Calculated properties

- BaO6Sb2 (space group P-31m), Sb-site Mo (MoSb), growth conditions giving the lowest defect formation energy: r2SCAN with HSE06 band edges defect formation energy of the 0 charge state for E_F at the valence band edge 1.02 eV
- BaHgO8Se2 (space group R-3): r2SCAN meta-GGA magnitude of the Hg quadrupole coupling constant 31.1 MHz, highest Hg NQR frequency 15.5 MHz
- Cu2MgS8Sn3 (space group R-3m): HSE06 with spin–orbit coupling relaxation-time-normalized electrical conductivity of the undoped crystal at 900 K 0.0030 ×10¹⁸ per Ω m s
- molybdenite (MoS2) (space group P63/mmc), H–Nb defect pair (H_i–Nb_Mo): r2SCAN meta-GGA association energy (Nb_Mo^- + H_i^+ ⇌ (Nb_Mo–H_i)^0, isolated defects minus complex) 0.58 eV
- MgMnF6 (space group R-3): r2SCAN with spin–orbit coupling manganese orbital moment m_orb for S ∥ c -0.017 μB, orbital moment of Mn for a-axis magnetisation -0.017 μB
- ClLaTe (space group P4/nmm): HSE06 with spin–orbit coupling thermoelectric power of the undoped crystal parallel to the a axis at 600 K -179 μV K⁻¹, thermoelectric power of the undoped crystal parallel to the a axis at 900 K -152 μV K⁻¹, Seebeck coefficient S_c of the undoped material at 600 K -180 μV K⁻¹, Seebeck coefficient S_c of the undoped material at 900 K -139 μV K⁻¹
- high-temperature La2O6W, W antisite on the La site (WLa), 4b lattice site, (x, y, z) = (0.16, 0.01, 0.51), growth limit where this defect forms most easily: r2SCAN with HSE06 band edges (remark: further charges may be stable) defect formation energy of the +3 charge state for E_F at the valence band edge -7.85 eV, defect formation energy of the +2 charge state for E_F at the valence band edge -4.54 eV, defect formation energy of the +1 charge state for E_F at the valence band edge -0.84 eV
- CaMnSrTe3 (space group Cmcm): r2SCAN with spin–orbit coupling Mn orbital moment for magnetization along [1 −0.01 0] 0.037 μB, Mn orbital moment for magnetization along [0.06 1 0] 0.032 μB